DFT results

Ca₃Ir₂Sn₄ (C2/m) was studied in r²SCAN, where its energy of formation equals -0.59 eV per atom. Ca₅ZnGa₂ (I4/mcm) was studied in r²SCAN, where its net moment equals 0.10 μB per atom.